[HSE06+D3(BJ)] BiI2O2Y (space group P4mm), +2% equibiaxial strain in (001): wavenumber of the lowest-lying optical phonon at the Brillouin zone centre (negative if imaginary) = 45.26 1/cm
[r2SCAN] Au2HgScSi2 (space group P-6m2), +4.5% equibiaxial strain in (0001): wavenumber of the lowest-lying optical phonon at the Brillouin zone centre (negative if imaginary) = 40.32 1/cm
[PBEsol] Al3As2InP2 (space group R3m): wavenumber of the lowest-lying optical phonon at the Brillouin zone centre (negative if imaginary) = 50.35 1/cm, ⟨ε∞⟩ = 9.556, orientationally averaged refractive index in the long-wavelength limit = 3.091, birefringence (ne − no) = 0.022
[MACE-MPA-0 (machine-learned potential)] ordered Zn0.5Cd0.5O (space group P4/mmm), uniaxially strained by +1.2% along [001]: wavenumber of the lowest-lying optical phonon at the Brillouin zone centre (negative if imaginary) = -120.8 1/cm
[PBEsol] KScS2 (space group P-3m1): wavenumber of the lowest-lying optical phonon at the Brillouin zone centre (negative if imaginary) = 97.97 1/cm, ⟨ε∞⟩ = 5.773, orientationally averaged refractive index in the long-wavelength limit = 2.403, birefringence (ne − no) = -0.423
[HSE06] ordered Sn0.25Si0.75 (space group Pmmn): wavenumber of the lowest-lying optical phonon at the Brillouin zone centre (negative if imaginary) = 76.20 1/cm
[HSE06] C4CaN4S4Sr (space group C2): wavenumber of the lowest-lying optical phonon at the Brillouin zone centre (negative if imaginary) = 58.18 1/cm
[r2SCAN+D3(BJ)] F4O4P3Sb (space group P1), lattice fixed to that of SbAs3O4F4: wavenumber of the lowest-lying optical phonon at the Brillouin zone centre (negative if imaginary) = 43.88 1/cm
[PBEsol] Co2ScSn (space group Fm-3m): wavenumber of the lowest-lying optical phonon at the Brillouin zone centre (negative if imaginary) = 186.2 1/cm
[HSE06] Hg3S2Te (space group C2): wavenumber of the lowest-lying optical phonon at the Brillouin zone centre (negative if imaginary) = 22.91 1/cm
[PET-MAD-S 1.6 (machine-learned potential)] MgScZr (space group P3m1): wavenumber of the lowest-lying optical phonon at the Brillouin zone centre (negative if imaginary) = 98.79 1/cm
[HSE06] AlCu2InSe4 (space group I-4), +0.75% equibiaxial strain in (001): wavenumber of the lowest-lying optical phonon at the Brillouin zone centre (negative if imaginary) = 59.56 1/cm
[r2SCAN] SrIn2P2 (space group R-3m), on the lattice of CaIn2P2: wavenumber of the lowest-lying optical phonon at the Brillouin zone centre (negative if imaginary) = 65.34 1/cm
[r2SCAN+D3(BJ)] MgAg2SiS4 (space group I-42m), at 4 GPa: wavenumber of the lowest-lying optical phonon at the Brillouin zone centre (negative if imaginary) = 37.61 1/cm, ⟨ε∞⟩ = 5.428, orientationally averaged refractive index in the long-wavelength limit = 2.330, birefringence (ne − no) = 0.159
[HSE06] double perovskite AlO6Sr2Ta (space group Fm-3m), ε = +2.4% along [001], all other strain components zero: wavenumber of the lowest-lying optical phonon at the Brillouin zone centre (negative if imaginary) = 11.75 1/cm
[PBEsol] LaYCo (space group Immm), at 2 GPa: wavenumber of the lowest-lying optical phonon at the Brillouin zone centre (negative if imaginary) = 59.47 1/cm
[r2SCAN] InGa2Al3As4Sb2 (space group Cm), -1.5% uniaxial strain along [100]: wavenumber of the lowest-lying optical phonon at the Brillouin zone centre (negative if imaginary) = 44.36 1/cm
[MACE-MPA-0 (machine-learned potential)] AlScCu2O2Te2 (space group P4mm): wavenumber of the lowest-lying optical phonon at the Brillouin zone centre (negative if imaginary) = 28.77 1/cm
[PBEsol] Cu4K4S3Se (space group Imm2), -2.4% equibiaxial strain in (010): wavenumber of the lowest-lying optical phonon at the Brillouin zone centre (negative if imaginary) = 58.66 1/cm
[rev-vdW-DF2] Bi2Pb3Se6 (space group R-3m): wavenumber of the lowest-lying optical phonon at the Brillouin zone centre (negative if imaginary) = 23.17 1/cm
[PET-OMat-S (machine-learned potential)] AuLaNaSb (space group F-43m): wavenumber of the lowest-lying optical phonon at the Brillouin zone centre (negative if imaginary) = 50.75 1/cm, mean κ_lat (T = 300 K) = 0.439 W m⁻¹ K⁻¹, average κL at 300 K (isotopically pure) = 0.439 W m⁻¹ K⁻¹
[HSE06] Co2GeZn2 (space group P-3m1), ε = -2.4% along [11-20], all other strain components zero: wavenumber of the lowest-lying optical phonon at the Brillouin zone centre (negative if imaginary) = 121.8 1/cm
[PBEsol] Zn6HgSe3Te4 (space group R3m): wavenumber of the lowest-lying optical phonon at the Brillouin zone centre (negative if imaginary) = 17.03 1/cm
[PBEsol] AlAs3NSb3 (space group Cm), -3% equibiaxial strain in (001): wavenumber of the lowest-lying optical phonon at the Brillouin zone centre (negative if imaginary) = 22.80 1/cm
[PBEsol] AsIn2O8W (space group Cmmm): wavenumber of the lowest-lying optical phonon at the Brillouin zone centre (negative if imaginary) = -28.97 1/cm
[PBEsol] scheelite LaNbO4, ε = +3% along [001], all other strain components zero: wavenumber of the lowest-lying optical phonon at the Brillouin zone centre (negative if imaginary) = 77.96 1/cm, ⟨ε∞⟩ = 4.675, orientationally averaged refractive index in the long-wavelength limit = 2.162, birefringence (ne − no) = -0.049 [observed: unstrained LaNbO4 (C2/c): refractive index 2.2 (at 589 nm, greatest principal value)]
[HSE06] FLaPbS2 (space group P4/nmm), lattice fixed to that of BaLaS2F: wavenumber of the lowest-lying optical phonon at the Brillouin zone centre (negative if imaginary) = -73.55 1/cm
[EAM (force field)] AlCu2Pd (space group F-43m): wavenumber of the lowest-lying optical phonon at the Brillouin zone centre (negative if imaginary) = 144.6 1/cm
[PET-MAD-S 1.6 (machine-learned potential)] Br6Li2RbSb (space group R-3), +1.6% equibiaxial strain in (0001): wavenumber of the lowest-lying optical phonon at the Brillouin zone centre (negative if imaginary) = 36.35 1/cm
[HSE06] rock-salt InN (space group Fm-3m), applied [110]–[001] shear of +4.5%: wavenumber of the lowest-lying optical phonon at the Brillouin zone centre (negative if imaginary) = 277.8 1/cm
[SevenNet-l3i5 (machine-learned potential)] AlCu2Ta (space group P4/mmm): wavenumber of the lowest-lying optical phonon at the Brillouin zone centre (negative if imaginary) = 96.34 1/cm
[PET-MAD-S 1.6 (machine-learned potential)] RhBiSe (space group P213): wavenumber of the lowest-lying optical phonon at the Brillouin zone centre (negative if imaginary) = 75.56 1/cm, mean κ_lat (T = 300 K) = 9.947 W m⁻¹ K⁻¹, average κL at 300 K (isotopically pure) = 10.08 W m⁻¹ K⁻¹